Computed values

Q: What does r2SCAN give for Hf₂TiN₄ (hafnium titanium nitride) (C2/m)?
A: The theoretical bandgap is 1.44 eV.

Q: What does HSE06 give for CuHgF7 (C2/c)?
A: The theoretical bandgap is 2.70 eV.

Task: estimate the r2SCAN+D4 result for CuCrF8 (I4/m).
Answer: theoretical bandgap 0.73 eV

Task: estimate the HSE06 result for NiN2O2F4 (P-1).
Answer: theoretical bandgap 2.26 eV